Simulation summary

crystal & space group & case & method & remark & result \\
\hline
TaC & Fm-3m & N trapped at a vacancy of C, N next to 6 Ta, including the vacancy's formation, N taken from N2 gas, removed C referred to the pure element & r²SCAN & not checked against measurements & solution energy without ZPE correction -0.79 eV; heat of solution with zero-point correction -0.78 eV \\
oxygen vacancy in amorphous In$_2$O$_3$ & - & 180-atom sample no. 2 & DD-PBE0 + transition-state theory with r2SCAN prefactors & a learned potential made the glass; not checked against measurements; corrected for the glass's own relaxation & log10 diffusion coefficient (cm²/s) of the defect with charge +2 at T = 100 °C -14.5; log10 diffusion coefficient (cm²/s) of the defect with charge +2 at T = 200 °C -11.8; log10 diffusion coefficient (cm²/s) of the defect with charge +2 at T = 300 °C -10.1; log10 diffusion coefficient (cm²/s) of the defect with charge +2 at T = 400 °C -8.9 \\
an α-In2Se3-type monolayer of Ga2Se3 & - & at +2% biaxial strain, in a form with sixfold metals and the middle anion moved along a lattice vector, on the polar form's lattice & r2SCAN+rVV10 & not checked against measurements & energy relative to the polar form -3.08 meV per 5-atom cell \\
SiF$_3$I adsorbate on CoSi$_2$(111), Si-terminated & - & - & detailed balance with unit sticking on optB88-vdW//rev-vdW-DF2 & the same calculation in rev-vdW-DF2 missed its lab check on binding energies & log10 of the desorption rate constant in s⁻¹ at 200 °C 12.3; log10 of the desorption rate constant in s⁻¹ at 300 °C 12.9; log10 of the desorption rate constant in s⁻¹ at 400 °C 13.3 \\
AlCo & Pm-3m & self-supporting film (orientation (111), thickness 0.73 nm), 9 atomic layers, both faces Al-terminated & r2SCAN on rescaled PBEsol geometries & not checked against measurements & E − E$_{bulk}$ per atom (0 K, μ of excess atoms set to that of metallic Al) 0.399 eV atom⁻¹; excess energy normalised by nominal surface area (T = 0 K, extra atoms referred to aluminum metal) 2.09 J/m² \\
anatase TiO2 & I41/amd & Ni on Ti's site, in its lowest form at each charge & r²SCAN & the supercell may bias an open shell's anisotropy; not checked against measurements & change in formation energy per unit tensile biaxial strain in the (001) plane for charge state -2 with the Fermi level at the valence band maximum -162 meV/%; first derivative of the defect formation energy with respect to tensile strain, [100] uniaxial stress, q = -2, Fermi level pinned at the top of the valence band -65 meV/% \\
Cu & Fm-3m & (3 1 1) face, 16.2 Å slab, relaxed in the 1×1 cell, cut between atomic planes 1.08 Å apart, for the outermost Cu atom & r²SCAN & - & outward relaxation relative to the bulk-terminated position -0.11 angstrom; lateral displacement relative to the bulk-terminated position 0.00 angstrom; net Bader charge -0.02 e; minimum Cu-Cu distance 2.441 angstrom \\
Si–Si acid hydrolysis of SiH(SiH$_3$)$_2$-SiH$_3$ (silicon cluster model, aqueous, with H$_3$O⁺) & - & 3 further explicit waters, etchant at 1 mol/L, direct path with no adduct & PBE0-D3(BJ)/SMD//B3LYP-D4 & this method missed its lab check; probably too high, as the hydronium must stay beside the bond & ΔG of the reactant complex vs. separated reactants (25 °C) 30.6 kJ/mol; G(TS) − G(separated reactants) at 25 °C for forming Si-O, breaking Si-Si and transferring 2 H 187.5 kJ/mol; product-complex free energy at 25 °C, referenced to the free reactants 11.3 kJ/mol \\
reaction Ru(dmbd)(CO)2* → Ru(dmbd)(CO)* + CO* on Ru(0001) & - & dmbd: 2,3-dimethylbutadiene & harmonic transition-state theory on r2SCAN+rVV10//rev-vdW-DF2 & the same calculation in rev-vdW-DF2 missed its lab check on barriers & log10 k$_{fwd}$ (s⁻¹) at 200 °C 8.6; log10 k$_{fwd}$ (s⁻¹) at 300 °C 9.6; log10 k$_{fwd}$ (s⁻¹) at 400 °C 10.3; log10 k$_b$ (s⁻¹ per site, unit coverages) at 300 °C 6.5 \\
CNH* on Al/Ni-terminated NiAl(110) & - & - & RPBE//rev-vdW-DF2 & the same calculation in rev-vdW-DF2 missed its lab check & formation energy relative to CH$_4$(g), NH$_3$(g) and H$_2$(g) 2.88 eV \\
one Cu atom on free-standing graphene with a six-atom hole (one ring) whose 6 rim atoms each carry one H & - & - & HSE06+rVV10 on r2SCAN+rVV10 geometries & the same calculation in r2SCAN+rVV10 missed its lab check; the top is a crossing of two electronic states & energy of the transition state for crossing the sheet, with the free atom as zero 0.59 eV; transition-state energy for passing through the sheet, relative to an adatom on the pristine sheet 0.84 eV \\
amorphous InGaZnO4 of low density (4.75 g/cm³) & - & Zn atom (bonded to 3 O; 3.06 Å from the defect) at an O vacancy holding one H (charge -1; as H on metal; the missing O was bonded to 1 In and 2 Ga; nearest metals Ga at 1.6 Å, Ga at 1.8 Å, In at 2.3 Å, Zn at 3.2 Å and Zn at 3.2 Å) & LAK on r2SCAN geometries & such values missed their lab check; a learned potential made the glass; metals trap two of the electrons, and in HSE06 such forms are almost never as stable as charge +1 & ⁶⁷Zn quadrupolar coupling constant C_Q 49.0 MHz \\